Computed values

polar orthorhombic (Pca21) HfO2 with Ba on 6.25% of the cation sites and Nb on 12.5% of the cation sites, stress-free, one quasi-random Hf26Nb4Ba2O64 cell, single domain, axis 1 the long one and 3 along the polarization as counted from fluorite; r²SCAN+rVV10; clamped-ion piezoelectric constant e33: 0.61 C m⁻²; e33 (internal-strain contribution): -2.01 C m⁻²; clamped-ion elastic constant C33: 425 GPa
Cu substituting for Ti at the Σ13 (510)[001] symmetric tilt grain boundary in rock-salt TiN, substituting on the most open Ti site, one solute atom per 0.91 nm²; DFT-r2SCAN (remark: not checked against measurements); energy change on moving the solute from a substitutional site in bulk TiN to the segregation site: -0.70 eV
Mg₁ on H-passivated diamond(111) (one H per top C atom); r²SCAN+rVV10 (remark: this method missed its lab check on metal adatoms); atomic adsorption energy with respect to the isolated atom (negative means binding): -0.150 eV
Ni$_3$Si (trinickel silicide) [Pm$\bar{3}$m, #221], bound Ar–vacancy pair, with the vacancy on the Si site,, Ar next to 12 Ni, including the vacancy's formation, Ar taken from Ar gas, removed Si referred to the pure element; DFT-r2SCAN (remark: not checked against measurements); dissolution energy neglecting zero-point vibrations: 8.97 eV; heat of solution with zero-point correction: 9.00 eV
amorphous In-Ga-Zn-O (In:Ga:Zn = 1:3:6), O atom (neighbours Ga at 1.86 Å (which has 4 O), Zn at 1.97 Å (5 O), Zn at 2.03 Å (4 O), Zn at 2.07 Å (4 O)), defect-free, quenched sample 6, 1 eV broadening, energy scale calibrated to ZnO's measured peak; r²SCAN with half a core hole (remark: not checked against measurements; a learned potential made the glass); O K-edge peak absorption cross section (single peak): 1.50 Mb
wurtzite gallium nitride [P6$_3$mc, #186], B–Li complex (B$_{Ga}$–Li$_{Ga}$), net spin 0 μB at charge 0 and 1 μB at charge -1; DD-r²SCAN (remark: the same atoms are lower as another defect; a lower electronic state was found; such values missed their lab check); lattice relaxation energy in charge state 0, starting from the relaxed structure of charge state -1: 1.15 eV
additional S atom in a-Ti$_{35}$Al$_{15}$N$_{50}$, in one cell, at the highest saddle of the easiest endless path, with nearby atoms Al 2.25, Al 2.33, Ti 2.34, Ti 2.58, Ti 2.79 Å away, without zero-point energy; DFT-r2SCAN (remark: not checked against measurements; one hop may have a higher saddle; for H in metallic glasses such barriers are mostly above the measured ones; a learned potential made the glass); permeability activation energy E$_Φ$ per atom referenced to ³S$_2$(g): 0.94 eV
gaseous Ti(OMe)4(SMe2), name: (dimethyl sulfide)tetramethoxotitanium; PBE0-D3(BJ)//ωB97X-D3(BJ) (remark: not checked against measurements); ionisation energy (vertical): 8.33 eV; adiabatic ionisation energy: 7.45 eV; EA_ad: 0.39 eV; vertical electron detachment energy of the anion: 1.09 eV
reactant complex (RC) of the protolysis Hf(NH$_2$)$_2$I$_2$(g) + NH$_3$(g) → Hf(NH$_2$)$_3$I(g) + HI(g), singlet; PBE0-D3(BJ)//ωB97X-D3(BJ) (remark: not checked against measurements); enthalpy relative to the separated reactants at 298 K: -81.8 kJ/mol
hydroxylated β-Ga2O3(010), with 5.8 terminal OH and 5.8 bridging OH per nm², O atom (in C2H6GaO3; bonded to O and C) of the adsorbed product of the step O-GaMe2* + O3 → O-GaMe(OOOMe)* (earlier: GaMe3 binds at O-H and loses Me as CH4), coverage 0.73 per nm²; r²SCAN on r²SCAN+rVV10 geometries (remark: the product may have lower forms); Bader effective charge of oxygen in the ground state: -0.54 e
gaseous NiF(iPr-amd)⁺, quartet, cation of: (N,N'-diisopropylacetamidinato)fluoronickel; ωB97M-V//ωB97X-D3(BJ) (remark: the doublet is spin-contaminated, so the true gap may differ much; a ground state's spin is unsure); electronic energy of the doublet relative to the quartet: 0.08 eV
the aqueous cleavage of the Si-P bond of SiF3-PH2 (a cluster model of phosphorus-doped silicon) by water, 3 further explicit waters, in pure water, associative path; PBE0-D3(BJ)/SMD//B3LYP-D4 (remark: this method missed its lab check; in ωB97M-V/SMD it lies below a neighboring minimum, so is no barrier from that side); Gibbs free energy of the second transition state (H transfer) relative to the separated reactants at 25 °C: 9.0 kJ/mol